Calculated properties

At the rev-vdW-DF2 level, an ordered monolayer of the carboxylic acid C11H5F17O2 (R-COOH → RCOO* + ½ H2, R = 1H,1H,2H,2H-perfluorodecyl) on clean Ti(0001) single-crystal surface (grafting density 3.37 molecules/nm², 1 per simulation cell) (remark: not checked against measurements; r2SCAN+rVV10's magnetism here may be an artefact) shows a work function of the uncoated surface of 4.59 eV.

At the binary-encounter-Bethe (BEB) theory on G0W0 levels//ωB97X-D3(BJ) level, gaseous SiHEt2 (name: diethylhydridosilicon) (remark: not checked against measurements) shows a total electron-impact ionization cross section at 8 eV of 0.0364 Å², a total electron-impact ionization cross section at 10 eV of 0.387 Å², a total electron-impact ionization cross section at 12 eV of 0.962 Å², a total electron-impact ionization cross section at 15 eV of 2.71 Å², a total electron-impact ionization cross section at 20 eV of 6.61 Å² and a total electron-impact ionization cross section at 30 eV of 12.0 Å².

At the level of a mean-field microkinetic model on r2SCAN+rVV10//rev-vdW-DF2 (worse than guessing on published processes), thermal ALD of Mo on Mo(111) from MoOCl4, then Al(CH3)3 (doses: 10 Pa for 2 s then 100 Pa for 10 s, with 5 s purges) (remark: this model missed its lab check; a real surface may go on oxidising; saturation is unsure, as dense layers rebuild the surface; no growth of Mo, with solid C favoured; that may be false, as this functional puts deposition too far uphill; not yet steady) shows a net Mo growth per cycle (200 °C) of 0.022 atoms/nm².

According to r2SCAN+rVV10//rev-vdW-DF2, the splitting of surface-bound AlH2(N(CH3)3) into surface-bound AlH2 and N(CH3)3 fragments on the (111) face of platinum (remark: the same calculation in rev-vdW-DF2 missed its lab check; a pose with a barely broken bond is lower; the path may rise further; only an estimate, as no saddle converged; further bonds break past the saddle) has an activation barrier from the adsorbed reactant of 0.25 eV.

At the HSE06 on r2SCAN geometries level, an In atom (bonded to 5 O; to 6 O without the defect; 2.56 Å from the defect) at an O vacancy (charge +2; the missing O was bonded to 3 In and 1 Ga; nearest metals In at 1.9 Å, In at 2.2 Å, Ga at 2.4 Å, In at 2.6 Å and In at 3.3 Å) in amorphous In-Ga-O with In:Ga = 3:1 (remark: such values missed their lab check, which had only other elements; a learned potential made the glass; the sign means little, as η is near 1) shows a quadrupole coupling C_Q of ¹¹⁵In of -178 MHz.

According to HSE06 hybrid DFT, a phosphorus atom occupying an oxygen lattice site in β-Ga2O3 (space group C2/m, monoclinic) (O site type: 3 × Ga at mean 1.91 Å, spin polarization 0 μB at q = +1 and 1 μB at q = 0, metastable minimum used for q = +1) (remark: a lower electronic state was found; one charge is never the lowest (negative U); the host also self-traps holes; such energies were too low in their lab check) has a vertical emission energy if radiative (hole capture at charge 0) of 0.83 eV.

At the HSE06 hybrid DFT level, interstitial N in monoclinic ZrO2 (space group P21/c) (net spin 1 μB at charge -2 and 0 μB at charge -3) (remark: one charge is never the lowest (negative U)) shows a mass-weighted displacement ΔQ between the charge states (-2/-3) of 5.56 amu^½ Å and a largest displacement of an atom between the charge states (-2/-3) of 0.45 Å.

According to r2SCAN meta-GGA, F on N's site with added H near the interface of Al2O3 on GaN(0001) (4.7 Å deep in GaN, interface 1, Ga-face (0001) GaN/Al2O3) (remark: one site in one model; not checked against measurements) has a binding energy (positive if bound) relative to a free H atom (charge +1 before and after) of 2.75 eV, a binding energy (positive if bound) relative to a free H atom (Fermi level at mid-gap of GaN) of 1.77 eV and a binding energy (positive if bound) relative to a free H atom (Fermi level at the CBM of GaN) of 2.23 eV.

At the r2SCAN+rVV10 level, a Si atom (in SiH3; bonded to 3 H, and to Si of the surface) of the adsorbed product of the step Si-H* + SiH3(NiPr2) → Si-SiH3* + HNiPr2 on fully H-covered Si(110) (one terminal H per top Si) (0.80 nm⁻² coverage) (remark: the product may have lower forms) shows a shortest bond length Si-H of 1.48 Å, a longest bond length Si-H of 1.49 Å, a bond length Si-Si (to the surface) of 2.35 Å and a height above the adsorbate-free surface's top heavy atom of 2.2 Å.

At the HSE06 on r2SCAN geometries level, an In atom (bonded to 6 O at 2.12 to 2.33 Å) in amorphous phase of In-Ga-Zn-O with 2:1:3 cation stoichiometry (quenched sample no. 7, free of defects) (remark: such values missed their lab check, which had only other elements; a learned potential made the glass) shows a quadrupole coupling C_Q of ¹¹⁵In of -204 MHz.

According to DD-r2SCAN, a silver–vacancy defect pair (Ag_Zn–Vac_Zn) in zincite (ZnO) (net spin moment: 1 μB for charge 0, 0 μB for charge -1) has a mass-weighted displacement ΔQ between the charge states (0/-1) of 2.50 amu^½ Å and a largest displacement of an atom between the charge states (0/-1) of 0.14 Å.

At the LDA on r2SCAN+rVV10 geometries level, a shorted capacitor of polar (Pca21) ZrO2 (111) between Ru(0001) electrodes (6 cation planes thick, hcp Ru strained to fit the film, abrupt single-domain model, polarization counted from cubic fluorite, polarized from bottom to top, with one O vacancy just under cation plane 6 from the bottom (by its place in the cubic fluorite), on a site that is threefold in the bulk, one per 46 Å², neutral cell) (remark: not checked against measurements) shows a vacancy formation energy (relative to O2 at 0 K, uncorrected) of 4.88 eV.